Calculated properties

- wurtzite AlN with Y on 33.3% of the cation sites, (0001) film at +1% biaxial strain, one quasi-random Al32Y16N48 cell, single domain: LDA (remark: the same calculation in r2SCAN+rVV10 missed its lab check) piezoelectric constant d33,f of a clamped film (along its normal) 11.92 pm/V
- wurtzite ZnO with 33.3% Mg on the cation sublattice, film orientation (0001), 0% biaxial strain, single quasi-random Zn32Mg16O48 supercell, mono-domain: r²SCAN+rVV10 (remark: this method missed its lab check) piezoelectric constant d33,f of a clamped film (along its normal) 7.34 pm/V
- polar orthorhombic (Pca21) ZrO2 with Sc on 6.25% of the cation sites and compensating vacancies on 1.56% of the O sites, one Zr30Sc2O63 quasi-random supercell as a single-domain (001) film, equibiaxial strain of -2%, Voigt axes set with 1 on the long axis and 3 on the polarization vector counted from the fluorite structure: PBEsol (remark: not checked against measurements; functionals disagree widely) piezoelectric constant d33,f of a clamped film (along its normal) -1.75 pm/V
- wurtzite GaN with 8.33% In on the cation sublattice, film orientation (0001), +2% biaxial strain, single quasi-random Ga44In4N48 supercell, mono-domain: r²SCAN+rVV10 (remark: this method missed its lab check) piezoelectric constant d33,f of a clamped film (along its normal) 3.19 pm/V
- polar orthorhombic (Pca21) HfO2 with Mg on 3.12% of the cation sites and compensating vacancies on 1.56% of the O sites, one Hf31MgO63 quasi-random supercell as a single-domain (111) film, equibiaxial strain of -2%, Voigt axes set with 1 on the long axis and 3 on the polarization vector counted from the fluorite structure: LDA (remark: not checked against measurements) piezoelectric constant d33,f of a clamped film (along its normal) -2.24 pm/V
- wurtzite AlN with 41.7% Sc on the cation sublattice, film orientation (0001), +2% biaxial strain, single quasi-random Al28Sc20N48 supercell, mono-domain: PBEsol (remark: not checked against measurements; functionals disagree widely) piezoelectric constant d33,f of a clamped film (along its normal) 46.02 pm/V
- polar orthorhombic (Pca21) HfO2 with La on 6.25% of the cation sites and Ta on 6.25% of the cation sites, (001) film at 0% biaxial strain, one quasi-random Hf28La2Ta2O64 cell, single domain, axis 1 the long one and 3 along the polarization as counted from fluorite: r²SCAN+rVV10 (remark: not checked against measurements) piezoelectric constant d33,f of a clamped film (along its normal) -4.19 pm/V
- wurtzite Al0.75Sc0.25N with 8.33% Ga on the cation sublattice, film orientation (0001), -3% biaxial strain, single quasi-random Al32Sc12Ga4N48 supercell, mono-domain: r2SCAN (remark: the same calculation in r2SCAN+rVV10 missed its lab check) piezoelectric constant d33,f of a clamped film (along its normal) 3.66 pm/V
- polar orthorhombic (Pca21) HfO2 with Sc on 6.25% of the cation sites and compensating vacancies on 1.56% of the O sites, (001) film at +2% biaxial strain, one quasi-random Hf30Sc2O63 cell, single domain, axis 1 the long one and 3 along the polarization as counted from fluorite: LDA (remark: not checked against measurements) piezoelectric constant d33,f of a clamped film (along its normal) -5.15 pm/V
- polar orthorhombic (Pca21) HfO2 with Be on 3.12% of the cation sites and compensating vacancies on 1.56% of the O sites, one Hf31BeO63 quasi-random supercell as a single-domain (001) film, equibiaxial strain of 0%, Voigt axes set with 1 on the long axis and 3 on the polarization vector counted from the fluorite structure: r2SCAN (remark: not checked against measurements) piezoelectric constant d33,f of a clamped film (along its normal) -4.21 pm/V
- Ge-substituted Pca2₁ ZrO2, 6.25% of cation sites, one Zr30Ge2O64 quasi-random supercell as a single-domain (001) film, equibiaxial strain of 0%, Voigt axes set with 1 on the long axis and 3 on the polarization vector counted from the fluorite structure: LDA (remark: not checked against measurements) piezoelectric constant d33,f of a clamped film (along its normal) -5.13 pm/V
- polar orthorhombic (Pca21) HfO2, (011) film, +1% biaxial strain, single domain, axis 1 = long axis, axis 3 ∥ P (fluorite reference): PBEsol (remark: not checked against measurements) piezoelectric constant d33,f of a clamped film (along its normal) -1.87 pm/V
- w-AlN with 6.25% O on the anion sublattice and 2.08% compensating vacancies on the cation sublattice, (0001) film at -1% biaxial strain, Al47N45O3 cell, single domain: r²SCAN+rVV10 (remark: this method missed its lab check) piezoelectric constant d33,f of a clamped film (along its normal) 3.30 pm/V
- Ti-substituted Pca2₁ HfO2, 12.5% of cation sites, one Hf28Ti4O64 quasi-random supercell as a single-domain (111) film, equibiaxial strain of +2%, Voigt axes set with 1 on the long axis and 3 on the polarization vector counted from the fluorite structure: r²SCAN+rVV10 (remark: not checked against measurements) piezoelectric constant d33,f of a clamped film (along its normal) -4.30 pm/V
- polar orthorhombic (Pca21) ZrO2 with Sb on 12.5% of the cation sites and compensating vacancies on 3.12% of the O sites, at zero stress, single quasirandom Zr28Sb4O62 supercell without domain walls, tensor axes: 1 long axis, 3 along P (P = 0 in fluorite): r²SCAN+rVV10 (remark: not checked against measurements; functionals disagree widely) piezoelectric constant d33,f of a clamped film (along c) -9.02 pm/V
- wurtzite GaN with Y on 33.3% of the cation sites, (0001) film at +3% biaxial strain, one quasi-random Ga32Y16N48 cell, single domain: PBEsol (remark: the same calculation in r2SCAN+rVV10 missed its lab check) piezoelectric constant d33,f of a clamped film (along its normal) 12.72 pm/V
- wurtzite AlN with 16.7% Y on the cation sublattice, film orientation (0001), +1% biaxial strain, single quasi-random Al40Y8N48 supercell, mono-domain: PBEsol (remark: the same calculation in r2SCAN+rVV10 missed its lab check) piezoelectric constant d33,f of a clamped film (along its normal) 8.54 pm/V
- polar orthorhombic (Pca21) Hf0.5Zr0.5O2 with Lu on 6.25% of the cation sites and compensating vacancies on 1.56% of the O sites, one Hf15Zr15Lu2O63 quasi-random supercell as a single-domain (001) film, equibiaxial strain of +2%, Voigt axes set with 1 on the long axis and 3 on the polarization vector counted from the fluorite structure: PBEsol (remark: not checked against measurements) piezoelectric constant d33,f of a clamped film (along its normal) -5.52 pm/V
- wurtzite AlN with 16.7% Sc on the cation sublattice, film orientation (0001), 0% biaxial strain, single quasi-random Al40Sc8N48 supercell, mono-domain: LDA (remark: not checked against measurements) piezoelectric constant d33,f of a clamped film (along its normal) 8.12 pm/V
- polar orthorhombic (Pca21) HfO2 with Al on 6.25% of the cation sites and compensating vacancies on 1.56% of the O sites, one Hf30Al2O63 quasi-random supercell as a single-domain (001) film, equibiaxial strain of -2%, Voigt axes set with 1 on the long axis and 3 on the polarization vector counted from the fluorite structure: PBEsol (remark: not checked against measurements) piezoelectric constant d33,f of a clamped film (along its normal) -0.95 pm/V
- Ca and Ti co-doped wurtzite AlN (16.7% and 16.7% of cation sites, respectively), film orientation (0001), +3% biaxial strain, single quasi-random Al32Ca8Ti8N48 supercell, mono-domain: PBEsol (remark: the same calculation in r2SCAN+rVV10 missed its lab check) piezoelectric constant d33,f of a clamped film (along its normal) 15.01 pm/V
- wurtzite Al0.67Sc0.33N with Ga on 16.7% of the cation sites, (0001) film at -1% biaxial strain, one quasi-random Al24Sc16Ga8N48 cell, single domain: r²SCAN+rVV10 (remark: this method missed its lab check) piezoelectric constant d33,f of a clamped film (along its normal) 8.14 pm/V
- Zn and Hf co-doped wurtzite Al0.67Sc0.33N (8.33% and 8.33% of cation sites, respectively), zero stress, one Al24Sc16Hf4Zn4N48 special quasirandom structure (SQS), single-domain: r²SCAN+rVV10 (remark: this method missed its lab check; functionals disagree widely) piezoelectric constant d33,f of a clamped film (along c) 19.53 pm/V
- w-Al0.75Sc0.25N with 6.25% O on the anion sublattice and 2.08% compensating vacancies on the cation sublattice, film orientation (0001), -1% biaxial strain, single quasi-random Al35Sc12N45O3 supercell, mono-domain: LDA (remark: the same calculation in r2SCAN+rVV10 missed its lab check) piezoelectric constant d33,f of a clamped film (along its normal) 7.65 pm/V
- polar orthorhombic (Pca21) ZrO2 with Ga on 6.25% of the cation sites and compensating vacancies on 1.56% of the O sites, (111) film at -1% biaxial strain, one quasi-random Zr30Ga2O63 cell, single domain, axis 1 the long one and 3 along the polarization as counted from fluorite: LDA (remark: not checked against measurements; the polar phase is strongly distorted; functionals disagree widely) piezoelectric constant d33,f of a clamped film (along its normal) -13.65 pm/V
- O-deficient orthorhombic Pca2_1 Hf0.5Zr0.5O2 with uncompensated vacancies on 1.56% of the O sites, one Hf16Zr16O63 quasi-random supercell as a single-domain (111) film, equibiaxial strain of -2%, Voigt axes set with 1 on the long axis and 3 on the polarization vector counted from the fluorite structure: PBEsol (remark: not checked against measurements) piezoelectric constant d33,f of a clamped film (along its normal) -3.63 pm/V
- wurtzite AlN with 33.3% La on the cation sublattice, film orientation (0001), +1% biaxial strain, single quasi-random Al32La16N48 supercell, mono-domain: PBEsol (remark: the same calculation in r2SCAN+rVV10 missed its lab check) piezoelectric constant d33,f of a clamped film (along its normal) 6.55 pm/V
- wurtzite GaN with 4.17% B on the cation sublattice, film orientation (0001), +1% biaxial strain, single quasi-random Ga46B2N48 supercell, mono-domain: r²SCAN+rVV10 (remark: this method missed its lab check) piezoelectric constant d33,f of a clamped film (along its normal) 2.19 pm/V
- Zn and Hf co-doped wurtzite AlN (16.7% and 16.7% of cation sites, respectively), film orientation (0001), +3% biaxial strain, single quasi-random Al32Zn8Hf8N48 supercell, mono-domain: PBEsol (remark: the same calculation in r2SCAN+rVV10 missed its lab check) piezoelectric constant d33,f of a clamped film (along its normal) 18.17 pm/V
- polar orthorhombic (Pca21) ZrO2, (001) film, -3% biaxial strain, single domain, axis 1 = long axis, axis 3 ∥ P (fluorite reference): PBEsol (remark: not checked against measurements; functionals disagree widely) piezoelectric constant d33,f of a clamped film (along its normal) -1.28 pm/V
- ZnO (wurtzite), (0001) film, +1% biaxial strain, single-domain: r²SCAN+rVV10 (remark: not checked against measurements; may be wrong, to judge by measurements) piezoelectric constant d33,f of a clamped film (along its normal) 7.26 pm/V
- polar orthorhombic (Pca21) Hf0.5Zr0.5O2 with Sr on 3.12% of the cation sites and compensating vacancies on 1.56% of the O sites, one Zr16Hf15SrO63 quasi-random supercell as a single-domain (001) film, equibiaxial strain of +2%, Voigt axes set with 1 on the long axis and 3 on the polarization vector counted from the fluorite structure: r2SCAN (remark: not checked against measurements) piezoelectric constant d33,f of a clamped film (along its normal) -6.28 pm/V